Computed values

When Mg₂Sc₂Ni [I4/mmm] (under biaxial strain of -1% in the (001) plane) is calculated with DFT (LDA), the volume is 18.8 Å3/atom.
When MgLa2SiO6 [I4/m] is calculated with DFT (r2SCAN), the lowest optical-branch frequency at the BZ center (negative for an imaginary mode) is -37.72 1/cm, the mean high-frequency relative permittivity is 4.372, the zero-frequency electronic refractive index (directional average) is 2.091 and the birefringence n∥ − n⊥ relative to the optic axis is 0.030.
We ran MGGAC on magnesium orthogermanate [Fddd] and found that its hole effective mass (harmonic mean over directions) is 1.518 m0.
When Ga₂NP [P3m1] (under biaxial strain of -1.2% in the (101̄0) plane) is calculated with PET-OMat-S (machine-learned potential), the volume is 15.8 Å3/atom.